| crystal | system | theory | remark | segregation energy from a substitutional site in bulk Rh (negative if bound) [eV] |
|---|---|---|---|---|
| Co at the Σ5 (001) twist grain boundary in fcc Rh | substituting on the most compressed Rh site, one solute atom per 0.72 nm² | DFT (r2SCAN) | this method missed its lab check | -0.14 |